Calculated properties

Formula  Space group  System  Functional  Computed band gap [eV]
tin platinum sulfide SnPtS4  P2/m  2D slab, 2L  GLLB-SC  1.99